Simulation summary

SrGaSi (P63/mmc) by r²SCAN => E_form -0.55 eV atom⁻¹
Ba2Cu3Ag (P-6m2) by r²SCAN => E_form 0.01 eV atom⁻¹